First-principles data

Sc$_{2}$InAlN$_{4}$ in C2/m, No. 12 was studied in PET-OMat-S (machine-learned potential), where its cell volume per atom equals 11.1 A^3/atom.
Within DFT-LDA, a (010)-oriented surface of CoFe in Cmmm, No. 65 (4.0 Å slab) is found to have a work function of 5.23 eV.
A (10-10) slab of MnNbAs$_{2}$ (about 9 Å thick, with phosphorus in place of the outermost arsenic) was studied in GGA-PBE, where its electronic DOS in a window of about ±0.2 eV centered on the Fermi energy equals 0.710 states/eV per atom, its spin polarization near the Fermi level equals -25.42 % and its largest atomic spin magnetic moment equals 3.275 μ_B.
Within GGA-PBEsol, the (100) surface of HfZrTi4N6 in C2/m (13.8 Å film) is found to have a work function of 3.36 eV.
A neutral vacant Li site (6-fold site) in Li$_{3}$N in P6/mmm, No. 191 (32-atom supercell) was studied in GGA-PBEsol, where its average outward breathing displacement of the defect's nearest neighbours equals -0.211 Å and its displacement d$_{max}$ of the most displaced host atom equals 0.537 Å.
Within GGA-PBEsol, NbMo$_{2}$ in P-3m1, No. 164 is found to have an a-axis lattice constant of 3.030 Å, a unit-cell edge length c of 6.187 Å, a density ρ of 9.614 g/cm3, an average distance from each atom to its closest neighbor of 2.673 Å and a smallest interatomic separation of 2.640 Å.
Si$_{4}$GeC$_{3}$ in P-43m, No. 215 was studied in GGA-PBE (remark: doubtful), where its electronic DOS in a window of about ±0.4 eV centered on the Fermi energy equals 0.118 states/eV per atom.
A (100)-oriented surface of NaCuSe in P4/nmm, No. 129 (8.1 Å slab) was studied in MACE-MPA-0 (machine-learned potential), where its surface energy σ equals 0.38 J m⁻².
Within GGA-PBEsol, B$_{4}$P$_{2}$AsBi in Pmm2, No. 25 is found to have an electronic DOS in a window of about ±0.4 eV centered on the Fermi energy of 0.031 states/eV per atom.
Within SevenNet-l3i5 (machine-learned potential), neutral interstitial H in TaCu in R-3m, No. 166 (supercell of 32 atoms, under copper-rich conditions) is found to have a formation enthalpy of -0.39 eV.
Within GGA-PBE, a (0001) slab of RuIr (t$_{film}$ ≈ 9 Å, surface ∥ parent {0001}_hex, Co replacing the outermost Ir) is found to have a magnetic moment per atom of 0.79 Bohr magnetons per atom.
Within GGA-PBEsol, a (11-20)-oriented surface of HgZnSe$_{2}$ in P3m1, No. 156 (6.2 Å slab) is found to have an ionisation energy of 5.72 eV.